When the reaction N-H* + MoO2Cl2 → N-MoO2Cl* + HCl at a full inhibitor layer of benzoic acid (bound by PhCOOH + NH2* → C7H5O2* + NH3; 4.3 per nm²) on amorphous Si3N4 with 4.3 NH2 and 4.3 NH per nm² (1.16 nm² cell, gas at 10 Pa) is calculated with transition-state theory on optB88-vdW//r2SCAN+rVV10 (remark: not checked against measurements; an unconfirmed saddle; its edge-sharing tetrahedra may be unusually reactive; one patch of a glass that a learned potential made; the slab has a lower form; with estimated vibrations), the log10 of the net turnover frequency in s⁻¹ at 250 °C, neglecting competing reactions is -20.1, the log10 of the net turnover frequency in s⁻¹ at 400 °C, neglecting competing reactions is -15.7 and the log10 of the net turnover frequency in s⁻¹ at 550 °C, neglecting competing reactions is -12.8.

We ran vdW-DF2 on hydrogen atom bound to the bare palladium(111) surface (surface concentration 0.95E14 cm-2) (remark: the same calculation in r2SCAN+rVV10 missed its lab check) and found that its energy of adsorption, negative when adsorption is favorable is -2.72 eV and its E_ads (vs. ½ H₂) is -0.28 eV.

When InCl₃ adsorbed on Ru(0001) precovered with 1 ML H in fcc hollows (adsorbed as the whole molecule, 0.99 per square nanometre) is calculated with rev-vdW-DF2, the length of the shortest adsorbate-to-surface In-Ru bond is 2.94 Å.

We ran harmonic transition-state theory on RPBE//rev-vdW-DF2 on the reaction Al(CH3)2(Cp)* → Al(CH3)2* + (Cp)* on Al/Sc-terminated Al3Sc(111) and found that its log10(kf/s⁻¹) at 200 °C is 11.1, its log10(kf/s⁻¹) at 300 °C is 11.4, its log10(kf/s⁻¹) at 400 °C is 11.6, its 300 °C reverse rate constant per site at unit coverages, log10(k/s⁻¹) is 2.0 and its base-10 logarithm of the reactive sticking coefficient at 300 °C is -7.5.

We ran ωB97M-V//PBE0-D3(BJ) on the gas-phase reaction [GaMe2(NEt2)]2 → 2 GaMe2(NEt2) (remark: not checked against measurements) and found that its reaction enthalpy for dissociation at 298 K is 192.4 kJ mol⁻¹, its ΔG (298 K, 1 bar) is 117 kJ mol⁻¹, its ΔG (500 K, 1 bar) is 72 kJ mol⁻¹ and its ΔG (700 K, 1 bar) is 31 kJ mol⁻¹.

When gaseous FeCl2(CO)2 (name: dicarbonyldichloroiron) is calculated with ωB97M-V//ωB97X-D3(BJ), the ground-state spin multiplicity (2S + 1) is 5.

When the removal of one surface atom as SiF3(g) on initially bare Si0.5Ge0.5(100), with buckled dimers (p(2×2)), after adsorbing 13.1 F per nm² (lateral cell area of 1.23 nm²) is calculated with rev-vdW-DF2//r2SCAN+rVV10 (remark: not checked against measurements; a rebuilt layer, which a real surface needn't reach; an upper bound; one random arrangement of the alloy), the energy required for removal at the least strongly held site found, any ligands being taken from the surface is 2.61 eV.

We ran PBEsol (partly with r2SCAN force constants) + T-matrix and Boltzmann transport on Mo replacing Zn in ZnO (charge state +4, free-carrier scattering neglected, defect concentration 1 × 10²⁰ cm⁻³, directionally averaged) (remark: the same calculation in r2SCAN missed its lab check on dopants that give free carriers; the defect's scattering is probably a little low; the change in the bonds probably reaches beyond the atoms calculated; rough, as a distortion around the defect is nearly unstable) and found that its suppression of the phonon thermal conductivity at 300 K is 63 % and its excess thermal resistivity at 300 K is 37 m K/kW.

We ran ωB97M-V//ωB97X-D3(BJ) on the gas-phase electron-impact dissociative ionization SiHF₂Br + e⁻ → H⁺ + SiF₂Br + 2e⁻ (remark: not checked against measurements) and found that its thermochemical onset at 0 K is 17.53 eV.

We ran ωB97M-V//PBE0-D3(BJ) on the gas-phase reaction CH3C(CH2)NCCH2 → CH2CCH2 + CH2CNH (remark: not checked against measurements) and found that its ΔH_298K of reaction is 131.0 kJ mol⁻¹.

We ran harmonic transition-state theory on optB88-vdW//rev-vdW-DF2 on the reaction MoCp(CO)(NO)* → MoCp(CO)* + NO* on Mo(110) (remark: the same calculation in rev-vdW-DF2 missed its lab check on barriers; close to its periodic image, so may depend on the cell's size; an earlier saddle may be higher) and found that its 300 °C reverse rate constant per site at unit coverages, log10(k/s⁻¹) is 9.6.

We ran r2SCAN+rVV10 on HfO₂ in the antipolar orthorhombic phase, space group Pbca (No. 61) (epitaxially strained to the (001) plane of the polar phase at -1% biaxial strain, in its own lowest-energy orientation) and found that its unit-cell volume per cation site is 32.61 Å³ and its average in-plane stress (positive = tensile, negative = compressive) is -3.3 GPa.

We ran HSE06 on r2SCAN geometries on a Ga atom (neighbours O at 1.89, 1.96, 1.98 and 2.08 Å; H at 1.63 Å; nearest metal Ga at 2.96 Å; 1.63 Å from the defect) at an O vacancy holding one H (charge -1; as H on metal; the missing O was bonded to 1 Ga and 3 Zn; nearest metals Zn at 1.5 Å, Zn at 1.6 Å, Zn at 1.8 Å, Zn at 2.0 Å and Zn at 3.3 Å) in non-crystalline Ga-Zn oxide of metal composition Ga:Zn = 1:2 (remark: such values missed their lab check; a learned potential made the glass; metals trap two of the electrons, and in HSE06 such forms are almost never as stable as charge +1) and found that its C_Q(⁷¹Ga) is -26.1 MHz and its EFG asymmetry parameter η is 0.62.

When wurtzite Al₀.₆₇Sc₀.₃₃N co-doped with Ca on 4.17% of cation sites and O on 4.17% of anion sites (fully relaxed, one Al₃₀Sc₁₆Ca₂N₄₆O₂ SQS, lowest unconstrained polarization switching pathway found for 48 f.u.) is calculated with DFT-r2SCAN (remark: not checked against measurements), the ΔEsw (switching barrier) is 63.3 meV per formula unit.

We ran RPBE on rescaled r2SCAN geometries on a free-standing 1.75 nm thick (110) film of Au (Fm-3m) (12 atomic layers) (remark: not checked against measurements) and found that its excess energy with respect to bulk at 0 K is 0.087 eV/atom and its energy relative to bulk, normalised to the nominal surface area (T = 0 K) is 0.67 J/m^2.

We ran DFT-HSE06 on In on Si's site next to interstitial C in diamond cubic Si (Fd-3m) (charge 0, spin 1/2, about Cs symmetry, nucleus: In with 5 Si at 2.54 to 3.02 Å, part of the defect, 3.92 Å from the atom with the most spin) (remark: sensitive to the k-mesh; rough, as it's sensitive to the k-mesh; the isotropic part lacks core polarization) and found that its Fermi contact hyperfine parameter a of ¹¹⁵In is -3.04 MHz and its anisotropic ¹¹⁵In hyperfine interaction constant b (A∥ = a + 2b) is 0.70 MHz.

We ran HSE06-D3(BJ)//r2SCAN+rVV10 on the reaction La* + 3 F* + H(Me2amd)(g) → La vacancy + LaF2(Me2amd)(g) + HF(g) (Me2amd = N,N'-dimethylacetamidinate) at a top La atom (originally bonded to 9 F) on LaF3(0001) (1.33 nm² cell) (remark: r2SCAN+rVV10 missed its lab check on which materials etch) and found that its overall reaction energy, normalized per atom removed is 6.17 eV.

We ran LAK on r2SCAN geometries on an O atom (bonded to 3 In and 1 Zn; to 2 In and 1 Zn without the defect; 3.87 Å from the defect) at interstitial H (charge -1; as a hydroxyl; nearest metals In at 2.5 Å, In at 2.7 Å, Zn at 2.8 Å, In at 2.8 Å and In at 3.1 Å) in InGaZnO₄ (amorphous, low density, 5.24 g/cm³) (remark: such values missed their lab check; a learned potential made the glass; metals trap two of the electrons, and in HSE06 such forms are almost never as stable as charge +1; includes a lasting rearrangement of the glass) and found that its ¹⁷O NMR quadrupolar coupling parameter C_Q is -1.68 MHz.

We ran rev-vdW-DF2 on r2SCAN+rVV10 geometries on the reaction P-O + H2 → P-H + H-O of one molecule with one P-O bond in B- and P-doped silica glass with B:P:Si = 3:2:14 (simulated as Si₂₈B₆P₄O₇₅) (for one 1.57 Å bond taken as typical, with O (linking 1 P and 1 Si at 128°) displaced from the attacked P (4-fold coordinated by O)) (remark: not checked against measurements; the glass is a bond-switching model) and found that its energy of the unreacted molecule adjacent to the bond vs. the isolated molecule and guest-free glass is -0.07 eV.

When single cobalt adatom on suspended monolayer InSe without defects (adsorption configuration, supercell of 64 atoms excluding the adatom) is calculated with r2SCAN+rVV10, the absolute HOMO level on the vacuum scale, atom side is -5.25 eV and the ε_LUMO relative to E_vac on the atom's side is -4.23 eV.

When L21 Pd₂ZrAl is calculated with RPBE (remark: not checked against measurements; the lattice has imaginary phonons at 295 K in one or more functionals), the SF, summed over both spins is 27.0 Å⁻², the average carrier speed at the Fermi level is 4.50 ×10⁵ m/s and the Fermi-level DOS per atom is 0.704 states/(eV atom).

When the substitution step from [CrOF₄(OH)]⁻ to [CrOF₅]⁻ in water (HF consumed, H₂O released) is calculated with r2SCAN-D4/SMD//B3LYP-D4 with 12 explicit outer waters (remark: not checked against measurements, and ωB97M-V/SMD's mean absolute error on binding constants is 1.8 log units; a relaxation didn't converge; a species often fell apart among outer waters), the common logarithm of the reaction equilibrium constant at 25 °C is -4.3.

When an N dangling bond (backed by two Si) with added H near the interface of SiO2 on Si3N4 (model 2) (0.9 Å into the amorphous Si3N4 from interface 2) is calculated with DFT-HSE06 (remark: one site in one model), the total spin magnetization in charge state 0 is 0.00 Bohr magnetons.

We ran DFT-r2SCAN on O interstitial in amorphous In-Ga-Zn-O (In:Ga:Zn = 3:1:2) (site geometry at q = 0: peroxide, O(1)–In 2.12, 2.20 Å, O(2)–Zn 2.03 Å, O(2)–In 2.19, 2.27 Å) (remark: a learned potential made the glass; not checked against measurements, and a related check on crystals missed; a single hole may be bound too weakly; one site in one model) and found that its Ec − ε(−/0) is 0.87 eV, its Ec − ε(2−/−) is 0.50 eV, its ε(−/0) − Ev is 0.30 eV and its ε(2−/−) − Ev is 0.68 eV.